Calculated properties

Task: estimate the r2SCAN result for Hf3HgC (space group Cmcm).
Answer: bulk modulus B 154 GPa

Task: estimate the r2SCAN result for Hf5ZrN6 (space group P63/mcm).
Answer: bulk modulus B 273 GPa

Q: What does r2SCAN give for Ti15CrSi16 (space group Cm)?
A: The bulk modulus B is 149 GPa.

Q: What does r2SCAN give for Pd2BaGe (space group Pmmn)?
A: The bulk modulus B is 60 GPa.

Q: What does r2SCAN give for HfGdB4 (space group P6/mmm)?
A: The bulk modulus B is 202 GPa.

Q: What does r2SCAN give for Ti2ZrCaO7 (space group P-1)?
A: The bulk modulus B is 174 GPa.

Task: estimate the r2SCAN result for In3AgP2Te2 (space group P-4m2).
Answer: bulk modulus B 53 GPa

Q: What does r2SCAN give for 2H-copper scandium oxide (space group P63/mmc)?
A: The bulk modulus B is 150 GPa.

Q: What does r2SCAN give for Mo3N2 (space group C2/m)?
A: The bulk modulus B is 337 GPa.

Task: estimate the r2SCAN+rVV10 result for InMgPSe (space group R3m).
Answer: bulk modulus B 60 GPa

Task: estimate the r2SCAN+rVV10 result for TaHfN2 (space group P4/mmm).
Answer: bulk modulus B 321 GPa

Q: What does r2SCAN+U give for GaFeLa2O6 (space group P21/c)?
A: The bulk modulus B is 178 GPa.

Task: estimate the r2SCAN result for Sn2MnLu (space group Pbam).
Answer: bulk modulus B 70 GPa

Task: estimate the r2SCAN result for 3R-silver indium oxide.
Answer: bulk modulus B 127 GPa

Q: What does LDA give for MoTaC (space group C2/m)?
A: The bulk modulus B is 287 GPa.

Q: What does r2SCAN give for TiGdNaO4 (space group Pbcm)?
A: The bulk modulus B is 118 GPa.

Q: What does r2SCAN give for Al3Ni4Mn (space group Im-3m)?
A: The bulk modulus B is 170 GPa.

Task: estimate the r2SCAN result for AlV4C3 MAX phase.
Answer: bulk modulus B 232 GPa

Q: What does r2SCAN+rVV10 give for CuBiTe2 (space group P3m1)?
A: The bulk modulus B is 56 GPa.

Q: What does r2SCAN give for SnCo3Ti2 (space group P-3m1)?
A: The bulk modulus B is 168 GPa.

Q: What does r2SCAN give for Heusler SnPd2Dy?
A: The bulk modulus B is 121 GPa.

Task: estimate the r2SCAN result for Rh13Cu3 (space group Amm2).
Answer: bulk modulus B 254 GPa

Q: What does r2SCAN give for TaNi7P2 (space group I4/mmm)?
A: The bulk modulus B is 215 GPa.

Q: What does r2SCAN give for Ni15Ti4O24 (space group Cm)?
A: The bulk modulus B is 157 GPa.